[HSE06 hybrid DFT] monoclinic Ga2O3, V_O–Be_Ga, minimum-energy configuration at every charge state (remark: not checked against measurements): lowest eigenvalue of the elastic dipole tensor in charge state -1, with the Fermi level at the VBM (positive for lattice expansion) = -12.4 eV, middle principal elastic dipole moment at charge -1, Fermi level at VBM (sign convention: positive expands the crystal) = -1.6 eV, maximum eigenvalue of the elastic dipole tensor P_ij for q = -1 and E_F = E_VBM (positive = expansive) = 3.1 eV
[r2SCAN on r2SCAN+rVV10 geometries] bare Pt(111), adsorbed product of the step ZnEt2 → ZnEt* + Et*, coverage 0.94 per nm² (remark: the program warned about the relaxation's electronic state; the product may have lower forms): electron work function (EWF) with adsorbate = 5.12 eV
[r2SCAN+rVV10//rev-vdW-DF2] adsorbed HBr reacting with adsorbed O to give adsorbed OH plus adsorbed Br on the tetragonal MoSi2(110) surface terminated by both Mo and Si (remark: not checked against measurements): ΔE_rxn (species adsorbed separately) = -0.91 eV
[finite-field PBEsol] (101)-oriented alpha-cristobalite SiO2 with 4.9 Q3 Si-OH surface sites per nm², those unreacted O-H bonds that were held in place (3 per cell) around the step Hf-O-H* + ZnEt2 → Hf-O-ZnEt* + C2H6 (earlier: HfCl4 binds at O-H and loses Cl as HCl, then H2O replaces the grafted group's Cl with OH, releasing HCl (three times)), A_cell = 1.6 nm² (remark: not checked against measurements; another conformer than in r2SCAN+rVV10; the product may have lower forms; each bond is taken as a local mode): summed IR stretch intensity (after the step, E ⊥ surface) = 31 km/mol
[LAK ΔSCF on r2SCAN geometries] low-density amorphous InGaZnO4 (5.24 g/cm³), O atom (of those within 4 Å) whose 1s level changes most at an O vacancy (charge 0) (remark: not checked against measurements; a learned potential made the glass; some sites aren't minima in HSE06; some sites include a lasting rearrangement of the glass): mean shift in O 1s core-electron binding energy (ΔCEBE) across 33 sites, measured from the oxygen average in the defect-free film = 0.05 eV, XPS binding-energy shift of O 1s from the oxygen average in the defect-free film (lowest value among 33 sites) = -0.81 eV, highest of 33 site-resolved oxygen 1s binding-energy shifts, with the oxygen mean in the defect-free film taken as zero = 0.90 eV, 1σ spread of the O 1s core-level binding-energy shift over 33 sites = 0.45 eV
[rev-vdW-DF2] dissociation of adsorbed N2H4 into 2 adsorbed NH2 on Ru(10-15) at a Cp precoverage of 1.8 nm⁻², lateral cell area: 1.69 nm² (remark: not checked against measurements): ΔE_rxn (species adsorbed separately) = -2.37 eV
[r2SCAN on HSE06 geometries] monoclinic HfO2, Zr_Hf–Ti_Hf, charge -1, spin 1/2, about C1 symmetry, nucleus: O with 2 Hf at 2.00 to 2.09 Å and 1 Ti at 2.05 Å, 2.05 Å from the atom with the most spin (remark: in a test radical the isotropic part was over 25% off the all-electron value): ¹⁷O isotropic hyperfine coupling constant = 2.25 MHz, uniaxial hyperfine constant b of the oxygen-17 nucleus (A∥ = a + 2b) = -1.90 MHz
[HSE06 hybrid DFT] α-Al2O3 (space group R-3c), Zn_Al–N_O, charge +1, spin 1/2, about C1 symmetry, nucleus: Al with 5 O at 1.86 to 1.96 Å and 1 N at 2.03 Å, 2.03 Å from the atom with the most spin (remark: this charge is never the stable one; the isotropic part lacks core polarization): a_iso(²⁷Al) = -20.1 MHz, ²⁷Al anisotropic hyperfine constant b (A∥ = a + 2b) = 0.77 MHz
[transition-state theory on PBEsol] single Fe adatom at a square-microfacet (A-type) step on the Hf(0001) surface (remark: the same calculation in r2SCAN+rVV10 missed its lab check on barriers; a lower route may have been missed; functionals disagree on its spin): rate constant k(25 °C) per path for terrace hops = 5.3e+06 s⁻¹, rate constant k(100 °C) per path for terrace hops = 9.2e+07 s⁻¹, rate constant k(250 °C) per path for terrace hops = 2.4e+09 s⁻¹, rate constant k(400 °C) per path for terrace hops = 1.4e+10 s⁻¹
[harmonic transition-state theory on optB88-vdW//rev-vdW-DF2] reaction (CH3)2NNH2* → N(CH3)2* + NH2* on Ir(111) precovered with 1.9 hfac per nm², 1.61 nm² cell, hfac: hexafluoroacetylacetonate (remark: the same calculation in rev-vdW-DF2 missed its lab check on clean surfaces' barriers; may be too fast, as any rise to the separated fragments isn't counted): log10(k_1/s⁻¹), forward step, T = 200 °C = 11.4, log10(k_1/s⁻¹), forward step, T = 300 °C = 11.8, log10(k_1/s⁻¹), forward step, T = 400 °C = 12.2
[r2SCAN meta-GGA] wurtzite AlN (space group P6_3mc), point defect Co_Al, total spin moment of 4 μB in the 0 charge state and 3 μB in the -1 charge state (remark: such values missed their lab check): photoluminescence linewidth at 0 K for recombination of a conduction-band electron with the defect in charge state 0 = 0.53 eV, PL band width W(0 K) for hole capture by the -1 state = 0.53 eV
[binary-encounter-Bethe (BEB) theory on G0W0 levels//ωB97X-D3(BJ)] gaseous BH(PH3), name: hydrido(phosphine)boron (remark: not checked against measurements): electron-impact ionization rate constant (Maxwellian EEDF, T_e = 2 eV) = 7.8e-16 m³/s, electron-impact ionization rate constant (Maxwellian EEDF, T_e = 3 eV) = 4e-15 m³/s, electron-impact ionization rate constant (Maxwellian EEDF, T_e = 5 eV) = 1.8e-14 m³/s, electron-impact ionization rate constant (Maxwellian EEDF, T_e = 10 eV) = 7.2e-14 m³/s